Computed values

With r2SCAN, we obtain for a V_Pt⁰ center (4-fold site) in LaPt4Zn2Al (#166) (calculated in a cell of 32 atoms) a mean radial shift ⟨Δr⟩ of the defect's first neighbours (negative if inward) of -0.096 angstrom and a greatest distance moved by any host atom of 0.262 angstrom.